Q: What does harmonic transition-state theory on rev-vdW-DF2 give for BF$_3$(ads) → BF$_2$(ads) + F(ads) on the Mo(321) surface (remark: this method missed its lab check on barriers)?
A: The log10 of the forward rate constant in s⁻¹ at 200 °C is 10.7, the log10 of the forward rate constant in s⁻¹ at 300 °C is 11.1, the log10 of the forward rate constant in s⁻¹ at 400 °C is 11.3, the log10 of the site-normalized backward rate constant in s⁻¹ at unit coverages, 300 °C is 5.3 and the log10 of the probability of reaction per surface impingement from the gas at 300 °C is 0.0.